Computed values

A Ga atom (bonded to 3 As at 2.38 to 2.44 Å; 3.2 Å from the defect's centre; 3.9 Å into the In0.5Ga0.5As from the interface) at an As vacancy (charge +1; 1.9 Å into the In0.5Ga0.5As from the interface) in a stack of cation-terminated In<sub>0.5</sub>Ga<sub>0.5</sub>As(001)/Al<sub>2</sub>O<sub>3</sub> heterostructure was studied in PBEsol ΔSCF on HSE06 geometries (remark: atoms' shifts narrowly missed their lab check; one small model of the interface; the alloy is an ordered stand-in), where its core-level Ga 2p binding-energy shift (relative to the same atom without the defect) equals 0.39 eV, its initial-state part of the Ga 2p shift (relative to the same atom without the defect) equals 0.46 eV and its final-state (screening) part of the Ga 2p shift (relative to the same atom without the defect) equals -0.07 eV. SiH<sub>4</sub> on NH<sub>2</sub>/H-terminated Si(100)-(2×1), one of each per dimer, with the NH<sub>2</sub> groups all on one side of the dimer row (associative (non-dissociative) adsorption at 0.85 nm⁻²) was studied in r2SCAN+rVV10 (remark: not checked against measurements), where its adsorption energy (negative if bound) equals -0.20 eV. Within ωB97M-V//r2SCAN+rVV10, the reaction O-H* + MoO2Cl2 → O-MoO2Cl* + HCl at a full inhibitor layer of butanethiol (bound by BuSH + OH* → C4H9S* + H2O; 3.3 per nm²), less one molecule per cell, on a-HfO<sub>2</sub> slab with 6.7 surface OH per nm² (supercell area of 1.19 nm²) (remark: not checked against measurements; one patch of a glass that a learned potential made) is found to have a transition-state energy (relative to the separated reactants) of -0.71 eV, an activation barrier (from the adsorbed state) of 0.53 eV, a shift of the transition-state energy by the inhibitor (inhibited less uninhibited surface, each at its best site) of 0.38 eV, a reaction energy (from the separated reactants to the adsorbed products) of -0.92 eV and a reaction energy (from the separated reactants to the separated products) of -0.54 eV. Within r2SCAN+rVV10, the etch step (*NH)(*O)2SiF + HF(g) + NH3(g) → (*NH)(*O)SiF2 + *OH + NH3(g) (HF breaking the Si-O back bond, with NH3 as the proton's relay; NH in place of one of the site's O neighbours) on α-cristobalite SiO2(101) with 4.9 single silanols per nm² (1.63 nm² cell) (remark: this method missed its lab check on barriers; a barrierless path may exist; a lower adsorbed state, with the proton already passed, may exist; the saddle may be that of another motion) is found to have an activation barrier (from the adsorbed state) of 1.11 eV. a free-standing (111) film of 8 cation layers cut from polar orthorhombic (Pca21) ZrO2 (polar axis c, in-plane lattice relaxed, with areas as cut, bare) was studied in r2SCAN+rVV10 (remark: not checked against measurements), where its energy of the crystal that it was cut from relative to the bulk monoclinic (P21/c) phase equals 34.8 meV per cation and its vacuum level at the polarization's positive face minus that at its negative face equals -2.71 eV. The reaction O-H* + RuCpEt(CO)2 → O-RuEt(CO)2* + CpH (RuCpEt(CO)2 = dicarbonyl(cyclopentadienyl)(ethyl)ruthenium) on β-Si<sub>3</sub>N<sub>4</sub>(0001) surface terminated with 6.0 OH nm⁻² and 6.0 NH nm⁻² (1.50 nm² slab cell, gas phase at 10 Pa) was studied in transition-state theory on optB88-vdW//r2SCAN+rVV10 (remark: r2SCAN+rVV10 missed its lab check on sticking probabilities; the slab has a lower form; with estimated vibrations), where its log10 of the net rate per site in s⁻¹, ignoring competing reactions (150 °C) equals -10.6, its log10 of the net rate per site in s⁻¹, ignoring competing reactions (250 °C) equals -8.5, its log10 of the net rate per site in s⁻¹, ignoring competing reactions (350 °C) equals -7.2 and its log10 of the net rate per site in s⁻¹, ignoring competing reactions (450 °C) equals -6.3. an isolated slab with 6 metal-atom layers built from bulk ferroelectric Pca21 Hf<sub>0.5</sub>Zr<sub>0.5</sub>O<sub>2</sub> in the (010) orientation (polar direction c, Hf/Zr/Hf/Zr plane sequence, each surface loses 1 O and gains as many NH per 27 Å² cell) was studied in HSE06 on r2SCAN+rVV10 geometries (remark: not checked against measurements; sensitive to the arrangement of H; the k-mesh can miss a band edge), where its ionisation energy (face with the higher vacuum level) equals 6.29 eV, its ionisation energy (face with the lower vacuum level) equals 6.26 eV, its electron affinity (face with the higher vacuum level) equals 2.36 eV, its electron affinity (face with the lower vacuum level) equals 2.32 eV and its calculated band gap (counting any surface states) equals 3.94 eV. the gas-phase electron-impact dissociative ionization e + CH<sub>2</sub>CHO → C<sub>2</sub>H<sub>3</sub>⁺ + O + 2e (parent molecule: vinoxy radical) was studied in PBE0-D3(BJ)//ωB97X-D3(BJ) (remark: not checked against measurements), where its thermochemical threshold energy at 0 K equals 14.20 eV. Within r2SCAN, an In atom (bonded to 5 O at 2.03 to 2.29 Å) in a-In<sub>2</sub>O<sub>3</sub> (quenched structure 2, no defects) (remark: such values missed their lab check, which had only other elements; a learned potential made the glass) is found to have a quadrupole coupling C_Q of ¹¹⁵In of 268 MHz and a field-gradient asymmetry η of 0.47. Within BEEF-vdW on rescaled rev-vdW-DF2 geometries, Ga occupying a single Ru vacancy in CsCl-type RuSi, 4.2 Å below the mixed Ru–Si termination of the (110) surface (remark: the same calculation in rev-vdW-DF2 missed its lab check on pure metals) is found to have a substitution energy (Ga taken from gaseous GaH3 minus 3/2 H2, Ru returned to solid Ru) of 1.94 eV. WP2 (C2/m) (r2SCAN structure, axes b < c < a) was studied in r2SCAN + Boltzmann transport with a constant relaxation time (remark: this method missed its lab check on Hall coefficients for a constant mean free path; a component's sign depends on the scattering that is assumed; so anisotropic that a polycrystal's value can lie far from the mean), where its ordinary weak-field Hall coefficient at 295 K (negative if electron-like) (averaged over directions) equals -6.34 ×10⁻¹⁰ m³/C. Ti at the coincidence interface of Ir(111) with O-terminated α-quartz SiO2(0001) (one solute atom per 0.83 nm², matched at 13:4 surface cells, rotated by 13.9°, SiO2 strained by -0.4% and -0.4%) was studied in r2SCAN (remark: this method missed its lab check; an idealized interface, with no sites tried inside the SiO2; the partner has distorted; the fracture surfaces are metastable; the bare oxygen-rich face may have a lower form), where its Rice-Wang change in the work of separation per solute atom (negative if embrittling) (solute on the Ir fracture surface) equals 2.32 eV and its change in the work of separation per area (solute on the Ir fracture surface) equals 0.45 J/m².